First-principles data

## amorphous HfO2 surface with OH at an areal density of 6.7 nm⁻², surface O atom (bonded to 3 Hf, and to S of the adsorbate; 2.5 Å below the adsorbate-free surface's top heavy atom) beside intact adsorbed SO2, coverage 0.84 × 10¹⁴ cm⁻²
PBEsol ΔSCF on r²SCAN+rVV10 geometries results
remark: its lab check passed, but had no case like this; one small patch, and a learned potential made the glass
core-level O 1s binding energy (from the vacuum level of the adsorbate-free surface, calibrated to one measured line): 535.88 eV
core-level O 1s binding-energy shift (relative to the substrate's own line): 1.37 eV

## siloxane-bridged bare (0001) termination of α-quartz SiO2, surface O atom (bonded to 2 Si, and to Al of the adsorbate; 0.1 Å above the adsorbate-free surface's top heavy atom) beside intact adsorbed AlMe2(OiPr), coverage 0.70 × 10¹⁴ cm⁻²
HSE06 ΔSCF on r²SCAN+rVV10 geometries results
remark: its lab check passed, but had no case like this
core-level O 1s binding energy (from the vacuum level of the adsorbate-free surface, calibrated to one measured line): 539.01 eV
core-level O 1s binding-energy shift (relative to the substrate's own line): 0.71 eV

## hydroxylated (-111) face of monoclinic-phase ZrO2 bearing 4.5 bridging OH groups per square nanometer, surface O atom (bonded to Zr, and to Zr of the adsorbate; 0.3 Å above the adsorbate-free surface's top heavy atom) beside the adsorbed product of the step O-H* + (O)2Zr(C5H5)(NMe2)* → (O)3Zr(C5H5)* + HNMe2 (earlier: ZrCp(NMe2)3 binds at O-H and loses NMe2 as HNMe2, then the grafted group loses NMe2 as HNMe2 to another O-H), coverage 0.75 × 10¹⁴ cm⁻²
r²SCAN ΔSCF on r²SCAN+rVV10 geometries results
remark: its lab check passed, but had no case like this; the product may have lower forms
core-level O 1s binding energy (from the vacuum level of the adsorbate-free surface, calibrated to one measured line): 534.20 eV
core-level O 1s binding-energy shift (relative to the substrate's own line): -0.46 eV
initial-state part of the O 1s shift (relative to the substrate's own line): -0.43 eV
final-state (screening) part of the O 1s shift (relative to the substrate's own line): -0.03 eV

## amorphous InGaZnO4 surface with OH at an areal density of 6.9 nm⁻², surface O atom (bonded to Zn and Ga, and to Si of the adsorbate; 0.5 Å below the adsorbate-free surface's top heavy atom) beside intact adsorbed SiH2(NHtBu)2, coverage 0.43 × 10¹⁴ cm⁻²
r²SCAN ΔSCF on r²SCAN+rVV10 geometries results
remark: its lab check passed, but had no case like this; one small patch, and a learned potential made the glass; the surface is metastable, as it has a lower form; a bond of the surface opens
core-level O 1s binding energy (from the vacuum level of the adsorbate-free surface, calibrated to one measured line): 535.43 eV
core-level O 1s binding-energy shift (relative to the substrate's own line): 0.88 eV
initial-state part of the O 1s shift (relative to the substrate's own line): 0.18 eV
final-state (screening) part of the O 1s shift (relative to the substrate's own line): 0.70 eV

## hydroxylated α-Al2O3(0001) surface with 5.1 terminal and 5.1 bridging OH groups per nm², surface O atom (bonded to 3 Al; 2.4 Å below the adsorbate-free surface's top heavy atom) beside reacted HNMe2 (turned into C2H8N (with H from the slab, with no bond to the surface)), coverage 0.73 × 10¹⁴ cm⁻²
r²SCAN ΔSCF on r²SCAN+rVV10 geometries results
remark: other products may be lower
core-level O 1s binding energy (from the vacuum level of the adsorbate-free surface, calibrated to one measured line): 536.02 eV
core-level O 1s binding-energy shift (relative to the substrate's own line): -0.50 eV
initial-state part of the O 1s shift (relative to the substrate's own line): -0.75 eV
final-state (screening) part of the O 1s shift (relative to the substrate's own line): 0.25 eV

## amorphous SiO2 capacitor with TaN(001) electrodes and 4.0 excess O atoms per nm², added O atom (bonded to 4 Ta at 2.04 to 2.10 Å; 3.3 Å into the electrode from the electrode's outer plane) at interstitial O (3.3 Å into the electrode from the electrode's outer plane) in a stack
LAK ΔSCF on r²SCAN geometries results
remark: atoms' shifts narrowly missed their lab check; one small model of the interface; includes a wider rearrangement of the stack
core-level O 1s binding energy (from the Fermi level, calibrated to one measured line): 531.10 eV

## β-Si3N4(10-10) with 4.5 NH2 and 4.5 NH per nm², O atom (in O2; bonded to O; accepting an H bond from N) of reacted O3 (split into H2NO (with NH2 from the slab, with no bond to the surface) and O2 (on Si)), coverage 0.76 per nm²
r²SCAN ΔSCF on r²SCAN+rVV10 geometries results
remark: its lab check passed, but had no case like this; other products may be lower; less sure, as electrons probably drifted into a level that the hole pulls down
core-level O 1s binding energy (from the vacuum level of the adsorbate-free surface, calibrated to one measured line): 536.41 eV

## pristine MgO(100), O atom (bonded to C, and to 4 Mg of the surface) of intact adsorbed Mo(CO)6, coverage 0.71 × 10¹⁴ cm⁻²
r²SCAN ΔSCF on r²SCAN+rVV10 geometries results
remark: its lab check passed, but had no case like this; a bond of the surface opens
core-level O 1s binding energy (from the vacuum level of the adsorbate-free surface, calibrated to one measured line): 536.08 eV
core-level O 1s binding-energy shift (relative to the substrate's own line): 2.21 eV
initial-state part of the O 1s shift (relative to the substrate's own line): 2.48 eV
final-state (screening) part of the O 1s shift (relative to the substrate's own line): -0.27 eV

## hydroxylated (010) face of beta-Ga2O3 bearing 5.8 terminal and 5.8 bridging OH groups per square nanometer, O atom (in CH3O3S; bonded to S; accepting an H bond from O; one of 2 alike) of the adsorbed product of the step OH* + MeSO3H → O3SMe* + H2O, coverage 0.73 × 10¹⁴ cm⁻²
HSE06 ΔSCF on r²SCAN+rVV10 geometries results
remark: its lab check passed, but had no case like this; the product may have lower forms
core-level O 1s binding energy (from the vacuum level of the adsorbate-free surface, calibrated to one measured line): 536.96 eV
core-level O 1s binding-energy shift (relative to the substrate's own line): 1.21 eV

## amorphous Ta2O5 with 4.7 OH per nm², surface O atom (bonded to 2 Ta, and to Al of the adsorbate; 1.7 Å below the adsorbate-free surface's top heavy atom) beside the adsorbed product of the step O-AlMe(OiPr)* + H2O → O-Al(OH)(OiPr)* + CH4 (earlier: AlMe2(OiPr) monomer binds at O-H and loses Me as CH4), coverage 0.79 per nm²
HSE06 ΔSCF on r²SCAN+rVV10 geometries results
remark: its lab check passed, but had no case like this; one small patch, and a learned potential made the glass; the surface is metastable, as it has a lower form; the product may have lower forms
core-level O 1s binding energy (from the vacuum level of the adsorbate-free surface, calibrated to one measured line): 535.44 eV
core-level O 1s binding-energy shift (relative to the substrate's own line): 0.12 eV

## pristine GaN(10-10), O atom (bonded to H and C; donating an H bond to N) of intact adsorbed acetylacetone (enol), coverage 1.01 × 10¹⁴ cm⁻²
PBEsol ΔSCF on r²SCAN+rVV10 geometries results
remark: its lab check passed, but had no case like this; at best metastable, as a reacted form is lower
core-level O 1s binding energy (from the vacuum level of the adsorbate-free surface, calibrated to one measured line): 536.61 eV

## fluorinated wurtzite ZnO(10-10), with 11.9 F per nm², O atom (bonded to H and C; donating an H bond to F) of intact adsorbed HCOOH, coverage 0.75 per nm²
r²SCAN ΔSCF on r²SCAN+rVV10 geometries results
remark: its lab check passed, but had no case like this; the surface is metastable, as it has a lower form; at best metastable, as a reacted form is lower
core-level O 1s binding energy (from the vacuum level of the adsorbate-free surface, calibrated to one measured line): 540.46 eV
core-level O 1s binding-energy shift (relative to the substrate's own line): 3.29 eV
initial-state part of the O 1s shift (relative to the substrate's own line): 1.12 eV
final-state (screening) part of the O 1s shift (relative to the substrate's own line): 2.17 eV

## clean hexagonal La2O3(0001), surface O atom (bonded to 4 La; 0.8 Å below the adsorbate-free surface's top heavy atom) beside reacted XeF2 (split into Xe (on La) and 2 × F (on La)), coverage 0.83 × 10¹⁴ cm⁻²
r²SCAN ΔSCF on r²SCAN+rVV10 geometries results
remark: its lab check passed, but had no case like this; other products may be lower; a little less sure, as it converged slowly
core-level O 1s binding energy (from the vacuum level of the adsorbate-free surface, calibrated to one measured line): 533.28 eV

## bare θ-TaN(0001), ending in Ta, O atom (in C2H5O; bonded to C, and to 3 Ta of the surface) of reacted EtOH (split into C2H5O (on Ta) and H (on Ta)), coverage 1.12 × 10¹⁴ cm⁻²
r²SCAN ΔSCF on r²SCAN+rVV10 geometries results
remark: its lab check passed, but had no case like this; the surface is metastable, as it has a lower form; other products may be lower
core-level O 1s binding energy (from the Fermi level, calibrated to one measured line): 532.48 eV

## hydroxylated anatase TiO2(001), with 4.7 terminal OH per nm², surface O atom (bonded to H and Ti, and to Ga of the adsorbate; donating an H bond to O; 0.1 Å below the adsorbate-free surface's top heavy atom) beside intact adsorbed GaMe3, coverage 0.78 per nm²
r²SCAN ΔSCF on r²SCAN+rVV10 geometries results
remark: its lab check passed, but had no case like this; the real surface's full reconstruction is left out
core-level O 1s binding energy (from the vacuum level of the adsorbate-free surface, calibrated to one measured line): 536.53 eV
core-level O 1s binding-energy shift (relative to the substrate's own line): 0.88 eV
initial-state part of the O 1s shift (relative to the substrate's own line): -0.01 eV
final-state (screening) part of the O 1s shift (relative to the substrate's own line): 0.89 eV

## monoclinic HfO2(010) between Mo(110) electrodes, O atom (bonded to 2 Hf at 2.08 to 2.10 Å and 2 Mo at 2.15 to 2.23 Å; 2.9 Å from the defect's centre; 1.8 Å into the monoclinic HfO2(010) from the electrode's outer plane) at N on O's site (1.4 Å outside the electrode's outer plane) in a stack
LAK ΔSCF on r²SCAN geometries results
remark: atoms' shifts narrowly missed their lab check; one small model of the interface; the oxide's binding energies are probably too high
core-level O 1s binding energy (from the Fermi level, calibrated to one measured line): 530.71 eV

## bare In0.5Ga0.5As(110), O atom (bonded to H and C) of intact adsorbed acetic acid, coverage 0.69 per nm²
HSE06 ΔSCF on r²SCAN+rVV10 geometries results
remark: its lab check passed, but had no case like this; the alloy is an ordered stand-in; less sure, as electrons probably drifted into a level that the hole pulls down
core-level O 1s binding energy (from the vacuum level of the adsorbate-free surface, calibrated to one measured line): 538.79 eV

## AlN(10-10), with one NH2 on each top Al and one H on each top N, O atom (in C2H3O2, which has no bond to the surface; bonded to C; accepting 3 H bonds from N; one of 2 alike) of reacted acetic acid (split into C2H3O2 (with no bond to the surface) and H (on N)), coverage 1.08 per nm²
r²SCAN ΔSCF on r²SCAN+rVV10 geometries results
remark: its lab check passed, but had no case like this; other products may be lower
core-level O 1s binding energy (from the vacuum level of the adsorbate-free surface, calibrated to one measured line): 534.93 eV

## clean C54 TiSi2(001) surface, O atom (in C6O5W; bonded to C; O-C 1.14 Å) of reacted W(CO)6 (split into C6O5W (on Si and Ti) and O (on Si and Ti)), coverage 0.64 × 10¹⁴ cm⁻²
PBEsol ΔSCF on r²SCAN+rVV10 geometries results
remark: its lab check passed, but had no case like this; the thin slab distorts; the surface is metastable, as it has a lower form; other products may be lower
core-level O 1s binding energy (from the Fermi level, calibrated to one measured line): 533.26 eV

## bare NiSi (010) substrate (Pnma axes, b < a, c), O atom (bonded to C, and to Si of the surface) of intact adsorbed Cr(CO)6, coverage 0.89 × 10¹⁴ cm⁻²
RPBE ΔSCF on r²SCAN+rVV10 geometries results
remark: its lab check passed, but had no case like this; the thin slab distorts; the surface is metastable, as it has a lower form; at best metastable, as a reacted form is lower
core-level O 1s binding energy (from the Fermi level, calibrated to one measured line): 531.29 eV

## (111) facet of In2O3 in the bixbyite structure, hydroxylated to 3.4 bridging OH per nm², surface O atom (bonded to 2 H and In; donating an H bond to Cl, donating an H bond to O; 0.6 Å above the adsorbate-free surface's top heavy atom) beside reacted HCl (split into Cl (on In) and H (on O)), coverage 0.56 × 10¹⁴ cm⁻²
r²SCAN ΔSCF on r²SCAN+rVV10 geometries results
remark: its lab check passed, but had no case like this; other products may be lower
core-level O 1s binding energy (from the vacuum level of the adsorbate-free surface, calibrated to one measured line): 537.79 eV
core-level O 1s binding-energy shift (relative to the substrate's own line): 3.92 eV
initial-state part of the O 1s shift (relative to the substrate's own line): 1.87 eV
final-state (screening) part of the O 1s shift (relative to the substrate's own line): 2.05 eV

## amorphous HfO2 capacitor with TiN(001) electrodes, O atom (bonded to 2 Hf at 1.90 to 1.97 Å with an angle of 132°; 2.3 Å from the defect's centre; 2.3 Å into the amorphous HfO2 from the electrode's outer plane) at a Ti vacancy (in the electrode's outer plane) in a stack
LAK ΔSCF on r²SCAN geometries results
remark: atoms' shifts narrowly missed their lab check; one small model of the interface; the stack has a lower, rebuilt form; the oxide's binding energies are probably too high
core-level O 1s binding energy (from the Fermi level, calibrated to one measured line): 530.12 eV

## dimerized Si(100) (2×1) with a monolayer of Cl, one on each dimer atom, O atom (in C4H12O4Ti; bonded to C and Ti; O-C 1.40 Å, O-Ti 1.81 Å; one of 2 alike) of reacted Ti(OMe)4 (turned into C4H12ClO4Ti (with Cl from the slab, on Si)), coverage 0.85 × 10¹⁴ cm⁻²
r²SCAN ΔSCF on r²SCAN+rVV10 geometries results
remark: its lab check passed, but had no case like this; other products may be lower
core-level O 1s binding energy (from the vacuum level of the adsorbate-free surface, calibrated to one measured line): 536.50 eV

## bare Ru(0001), O atom (bonded to C and Hf, and to Ru of the surface; one of 3 alike) of intact adsorbed Hf(OEt)4, coverage 0.63 per nm²
PBEsol ΔSCF on r²SCAN+rVV10 geometries results
remark: its lab check passed, but had no case like this
core-level O 1s binding energy (from the Fermi level, calibrated to one measured line): 531.13 eV

## TiN(111), with a full layer of NH in the places of the next N, O atom (bonded to 2 O, and to Ti of the surface) of intact adsorbed O3, coverage 1.08 per nm²
RPBE ΔSCF on r²SCAN+rVV10 geometries results
remark: its lab check passed, but had no case like this; an idealized termination; at best metastable, as a reacted form is lower; a bond of the surface opens
core-level O 1s binding energy (from the Fermi level, calibrated to one measured line): 533.96 eV

## pristine Cu2O(111), surface O atom (bonded to 3 Cu, and to Si of the adsorbate; level with the adsorbate-free surface's top heavy atom) beside reacted SiHCl3 (split into Cl2HSi (on Cu and O) and Cl (on Cu)), coverage 0.81 × 10¹⁴ cm⁻²
r²SCAN ΔSCF on r²SCAN+rVV10 geometries results
remark: its lab check passed, but had no case like this; another termination may be more stable; the surface is metastable, as it has a lower form; includes a rearrangement of the slab; other products may be lower
core-level O 1s binding energy (from the vacuum level of the adsorbate-free surface, calibrated to one measured line): 537.36 eV
core-level O 1s binding-energy shift (relative to the substrate's own line): 1.63 eV
initial-state part of the O 1s shift (relative to the substrate's own line): 0.78 eV
final-state (screening) part of the O 1s shift (relative to the substrate's own line): 0.85 eV

## clean Al(111), O atom (bonded to C; one of 2 alike) of intact adsorbed CoCp(CO)2, coverage 0.91 × 10¹⁴ cm⁻²
PBEsol ΔSCF on r²SCAN+rVV10 geometries results
remark: its lab check passed, but had no case like this; partly dissociated, with a bond stretched by over 18%
core-level O 1s binding energy (from the Fermi level, calibrated to one measured line): 532.54 eV

## pristine InAs(110), O atom (in OH; bonded to H, and to In of the surface) of the adsorbed product of the step H2O → OH* + H* (H2O dissociates at a bond to H), coverage 0.64 × 10¹⁴ cm⁻²
HSE06 ΔSCF on r²SCAN+rVV10 geometries results
remark: its lab check passed, but had no case like this; the product may have lower forms
core-level O 1s binding energy (from the vacuum level of the adsorbate-free surface, calibrated to one measured line): 534.37 eV

## clean Au(111), O atom (in ClMoO2; bonded to Mo; one of 2 alike) of the adsorbed product of the step MoO2Cl2 → MoO2Cl* + Cl*, coverage 0.86 × 10¹⁴ cm⁻²
RPBE ΔSCF on r²SCAN+rVV10 geometries results
remark: its lab check passed, but had no case like this; the real surface's full reconstruction is left out; the product may have lower forms
core-level O 1s binding energy (from the Fermi level, calibrated to one measured line): 529.77 eV

## clean Pt(111), O atom (in C5O5W; bonded to C; O-C 1.13 Å) of the adsorbed product of the step W(CO)6 → W(CO)5* + CO*, coverage 0.94 × 10¹⁴ cm⁻²
RPBE ΔSCF on r²SCAN+rVV10 geometries results
remark: its lab check passed, but had no case like this; the program warned about the relaxation's electronic state; the product may have lower forms; a charge-transfer final state, so the main line may lie higher
core-level O 1s binding energy (from the Fermi level, calibrated to one measured line): 532.58 eV